First-principles data

Task: estimate the transition-state theory on r²SCAN on r²SCAN+rVV10 geometries result for one N2 molecule in WO3 in the amorphous state (remark: not checked against measurements; a learned potential made the glass; its cells are open ones, with large voids; uncertain by an order of magnitude or more; a real film may be far more permeable; in some cells the gas only turns or shifts at the saddle, or a lower path may be missing, or the top is approximate, as no saddle converged, or what the saddle joins is unconfirmed, or the barrier is only a lower bound for its path).
Answer: log10 of the permeability in mol/(m s Pa) (dilute gas, 25 °C, median over 3 cells) -12.9, log10 of the permeability in mol/(m s Pa) (dilute gas, 200 °C, median over 3 cells) -12.8 and log10 of the permeability in mol/(m s Pa) (dilute gas, 400 °C, median over 3 cells) -12.7

Task: estimate the r²SCAN+rVV10 result for the band of the C-H stretch of CH3 bonded to C (the lower in wavenumber of 2 such; one mode per cell) at the reacting site before the step Et* → CH2=CH2* + H* (earlier: Et is adsorbed alone) on bare Mo(110) (1.1 nm² cell) (remark: such values missed their lab check in r2SCAN+rVV10).
Answer: harmonic wavenumber 2346 cm-1, anharmonic wavenumber (Morse estimate) 2214 cm-1 and harmonic wavenumber with D in place of H 1713 cm-1

Q: What does HSE06 ΔSCF on r²SCAN geometries give for a Zn atom (with a share of the trapped electrons; neighbours O at 1.96 and 1.96 Å; nearest metal Zn at 2.37 Å; 4.57 Å from the defect) at interstitial H (charge -1; as a hydroxyl; nearest metals Zn at 2.4 Å, Zn at 2.4 Å, Ga at 2.5 Å, Zn at 2.9 Å and Zn at 3.1 Å) in a-Ga-Zn-O (cation ratio Ga:Zn = 1:2) (remark: not checked against measurements; a learned potential made the glass; metals trap two of the electrons, and in HSE06 such forms are almost never as stable as charge +1; includes a lasting rearrangement of the glass; without the cell's charged background, about 0.2 eV higher per unit of positive charge)?
A: The core-level Zn 2p binding-energy shift (relative to its element's mean in the defect-free film) is 0.51 eV.

Task: estimate the harmonic transition-state theory on r²SCAN+rVV10//rev-vdW-DF2 result for the reaction N(CH3)2* → CH3NCH2* + H* on Si-terminated Mo5Si3(110) (remark: the same calculation in rev-vdW-DF2 missed its lab check on barriers).
Answer: log10 of the forward rate constant in s⁻¹ (200 °C) -1.1, log10 of the forward rate constant in s⁻¹ (300 °C) 1.4, log10 of the forward rate constant in s⁻¹ (400 °C) 3.2 and log10 of the backward rate constant in s⁻¹ (300 °C, per site at unit coverages) -1.8

Q: What does r²SCAN+rVV10 give for an F atom (in C5H2F6O2; bonded to C; F-C 1.34 Å; one of 3 alike) of reacted hexafluoroacetylacetone (enol) (inserted into a surface Si-Si bond) on Si(100)-(2×1):F with F–Si–Si–F dimers (coverage 0.85 per nm²) (remark: other products may be lower)?
A: The height above the adsorbate-free surface's top heavy atom is 2.3 Å.

Q: What does PBEsol on r²SCAN+rVV10 geometries give for a vacuum-separated ZrO2 (010) slab containing 6 cation planes and constructed from the non-centrosymmetric orthorhombic structure (space group Pca2_1) (polar axis c, 2×1 cell, bare, doped with 2 Al for Zr and 1 O vacancy per 54 Å² cell, dopants in the second cation layer) (remark: the same calculation in r2SCAN+rVV10 missed its lab check; the doped film is only metastable with the dopants in the middle; includes a rearrangement of a face with the dopants in the middle)?
A: The segregation energy from the film's middle (negative if favorable) is -0.074 eV per Al.

Task: estimate the LAK on r²SCAN geometries result for an In atom (bonded to 5 O; 2.52 Å from the defect) at interstitial H (charge -1; as a hydroxyl; nearest metals Ga at 2.4 Å, In at 2.5 Å, In at 2.6 Å, In at 2.6 Å and In at 2.9 Å) in a-In-Ga-O (cation ratio In:Ga = 2:1) (remark: such values missed their lab check, which had only other elements; a learned potential made the glass; it may ionize in a larger cell; metals trap two of the electrons, and in HSE06 such forms are almost never as stable as charge +1).
Answer: quadrupole coupling C_Q of ¹¹⁵In 189 MHz

Q: What does rev-vdW-DF2 give for an ordered monolayer of the phosphonic acid C11H25O3P (R-PO(OH)2 → RPO3H* + H*, R = undecyl, H* on a surface anion) on bare rutile TiO2(110) (5.23 molecules per nm², 2 per cell) (remark: not checked against measurements; sensitive to the slab's thickness; not every molecule is bonded to the surface; protons moved, so the layer isn't quite the equation's product)?
A: The reaction energy per molecule (from the uncoated surface and the gas, negative if favourable) is -2.69 eV and the reaction energy per area (from the uncoated surface and the gas, negative if favourable) is -14.1 eV/nm².